{"compound": "Y3Ru2Ir", "space_group": "No. 123", "method": "r2SCAN", "EFG Vzz (Ir) [×10²¹ V/m²]": -6.10, "asymmetry parameter η of the Ir EFG tensor": 0.00, "Ir quadrupolar coupling magnitude [MHz]": 120, "maximum iridium nuclear quadrupole resonance (NQR) frequency [MHz]": 60.2}
{"compound": "Pd2Cu2AgAu2", "space_group": "No. 12", "method": "r2SCAN", "EFG Vzz (Au) [×10²¹ V/m²]": -5.76, "asymmetry parameter η of the Au EFG tensor": 0.24}
{"compound": "Cr2IrN", "space_group": "No. 160", "method": "r2SCAN", "EFG Vzz (Ir) [×10²¹ V/m²]": -6.18, "asymmetry parameter η of the Ir EFG tensor": 0.33, "Ir quadrupolar coupling magnitude [MHz]": 122, "maximum iridium nuclear quadrupole resonance (NQR) frequency [MHz]": 62.1}
{"compound": "V6Rh5Ir", "space_group": "No. 12", "method": "r2SCAN", "EFG Vzz (Ir) [×10²¹ V/m²]": 6.34, "asymmetry parameter η of the Ir EFG tensor": 0.94, "Ir quadrupolar coupling magnitude [MHz]": 125, "maximum iridium nuclear quadrupole resonance (NQR) frequency [MHz]": 71.3}